First-principles data

## Pt12Pd3Ga in P4/mmm, neutral Pd-on-Pt antisite (site 4 of 5), 32-atom cell
DFT (r2SCAN) results
density of states within about 0.4 eV of the Fermi energy: 1.210 states/eV per atom

## Ag9Al2Sn in P4/mmm, neutral C interstitial, 24-atom cell
EV93 results
density of states within about 0.4 eV of the Fermi energy: 0.287 states/eV per atom

## Ni4CoFe in #25, neutral Co vacancy, supercell of 36 atoms
DFT (PBEsol) results
density of states within about 0.4 eV of the Fermi energy: 1.132 states/eV per atom
spin polarization ratio near the Fermi energy: -54.57 %
net μ_spin per cell: 39.25 μ_B
maximum spin magnetic moment on a single atom: 2.717 μ_B

## Ga2MnV3C2 in #156, Pb-on-Ga substitution (next to 6 Ga and 6 V), 12.5% Pb doping
DFT (r2SCAN) results
density of states within about 0.4 eV of the Fermi energy: 0.496 states/eV per atom
spin polarization ratio near the Fermi energy: -13.63 %
net μ_spin per cell: 10.02 μ_B
maximum spin magnetic moment on a single atom: 2.576 μ_B

## Al9CuAgPt in #99
DFT (PBEsol) results
density of states within about 0.4 eV of the Fermi energy: 0.302 states/eV per atom

## Ni4PdCo2Fe in #115, neutral Pd vacancy, supercell of 32 atoms
DFT (r2SCAN) results
density of states within about 0.4 eV of the Fermi energy: 0.834 states/eV per atom
spin polarization ratio near the Fermi energy: -66.81 %
net μ_spin per cell: 39.57 μ_B
maximum spin magnetic moment on a single atom: 3.086 μ_B

## Co2HfSi2 in I4/mmm, Y substituting for Hf, 1 in 5
DFT-LDA results
density of states within about 0.4 eV of the Fermi energy: 0.589 states/eV per atom

## Sn2AlHf5 in #15
MS-PBEl results
density of states within about 0.4 eV of the Fermi energy: 0.819 states/eV per atom

## Mo3Ti5C2N2 in #5, P-on-C substitution (next to 3 Mo and 3 Ti), 1/6 substitution
DFT-LDA results
density of states within about 0.4 eV of the Fermi energy: 0.670 states/eV per atom

## NiCa2 in #2
DFT (PBEsol) results
density of states within about 0.4 eV of the Fermi energy: 0.801 states/eV per atom

## Cu2RhTa in #119, neutral Rh on the Ta site, supercell of 36 atoms
r²SCAN+SOC results
density of states within about 0.4 eV of the Fermi energy: 0.499 states/eV per atom

## GaHf5Sb3 in #193
BLYP results
density of states within about 0.4 eV of the Fermi energy: 0.415 states/eV per atom

## LaPd5P in P4/mmm
r²SCAN+SOC results
density of states within about 0.4 eV of the Fermi energy: 0.364 states/eV per atom

## ZnPd9Nb2 in #123, neutral Pd on the Nb site, supercell of 24 atoms
hybrid DFT (HSE06) results
remark: doubtful: the average over energy may be far from the value at the Fermi level itself, and can even change the other way
density of states within about 0.4 eV of the Fermi energy: 0.373 states/eV per atom

## SnScO2 in #166, As-on-Sn substitution, 1/7 substitution
hybrid DFT (HSE06) results
density of states within about 0.4 eV of the Fermi energy: 0.118 states/eV per atom

## Pd2F5 in #2
hybrid DFT (HSE06) results
density of states within about 0.4 eV of the Fermi energy: 0.252 states/eV per atom

## ZnCu2CaBa2O6 in #123, neutral O vacancy (5-fold site), supercell of 48 atoms
vdW-DF2 results
density of states within about 0.4 eV of the Fermi energy: 0.133 states/eV per atom

## GaNbTiC in #187
DFT (PBEsol) results
density of states within about 0.4 eV of the Fermi energy: 0.328 states/eV per atom

## hexagonal diplatinum silicide, Al-on-Pt substitution (11-fold site), 5.56% Al doping
hybrid DFT (HSE06) results
density of states within about 0.4 eV of the Fermi energy: 0.147 states/eV per atom

## VMo2WTe8 in #25, neutral Te vacancy (site 3 of 4), supercell of 24 atoms
hybrid DFT (HSE06) results
remark: doubtful: the cell, or its vacuum, may be too small for this result
density of states within about 0.4 eV of the Fermi energy: 0.166 states/eV per atom
spin polarization ratio near the Fermi energy: 9.35 %
net μ_spin per cell: 1.578 μ_B
maximum spin magnetic moment on a single atom: 1.990 μ_B

## Sc3Se in P1
DFT-LDA results
density of states within about 0.4 eV of the Fermi energy: 1.248 states/eV per atom

## BaAuGe in P213, Pt substituting for Au, 12.5% Pt
BEEF-vdW results
density of states within about 0.4 eV of the Fermi energy: 0.486 states/eV per atom

## Mn2Fe5Co in I4/mmm, Ru substituting for Co, 1 in 4
DFT-LDA results
density of states within about 0.4 eV of the Fermi energy: 1.370 states/eV per atom
spin polarization ratio near the Fermi energy: 22.98 %
net μ_spin per cell: 54.56 μ_B
maximum spin magnetic moment on a single atom: 2.012 μ_B

## TiZr3As4 in #156, neutral Zr vacancy (site 3 of 3), supercell of 32 atoms
DFT (PBEsol) results
density of states within about 0.4 eV of the Fermi energy: 0.429 states/eV per atom

## CuZr2Te4 in #141, Ni-on-Cu substitution, 1/4 substitution
HSEsol results
density of states within about 0.4 eV of the Fermi energy: 0.384 states/eV per atom

## V3TiO6 in #160, Mg-on-vanadium substitution (site 1 of 3), 1/9 substitution
DFT (PBEsol) results
density of states within about 0.4 eV of the Fermi energy: 0.372 states/eV per atom
maximum spin magnetic moment on a single atom: 1.051 μ_B

## Zn4Au3MgBa2 in #115
HSE12s results
density of states within about 0.4 eV of the Fermi energy: 0.480 states/eV per atom

## InAu5Y4 in #123
DFT (PBEsol) results
density of states within about 0.4 eV of the Fermi energy: 0.623 states/eV per atom

## Cr2Ti5C2N5 in #160, Pb-on-Ti substitution (site 3 of 5), 20% Pb doping
MS-PBEl results
density of states within about 0.4 eV of the Fermi energy: 0.253 states/eV per atom
spin polarization ratio near the Fermi energy: 12.71 %
net μ_spin per cell: 5.02 μ_B
maximum spin magnetic moment on a single atom: 2.633 μ_B

## Co6Zr2B in #225
hybrid DFT (HSE06) results
density of states within about 0.4 eV of the Fermi energy: 0.366 states/eV per atom
spin polarization ratio near the Fermi energy: -55.83 %
maximum spin magnetic moment on a single atom: 1.483 μ_B

## Al4ScY5 in #123
hybrid DFT (HSE06) results
density of states within about 0.4 eV of the Fermi energy: 0.548 states/eV per atom

## Al2NiCo in #123
hybrid DFT (HSE06) results
density of states within about 0.4 eV of the Fermi energy: 0.276 states/eV per atom
spin polarization ratio near the Fermi energy: -8.58 %
maximum spin magnetic moment on a single atom: 1.203 μ_B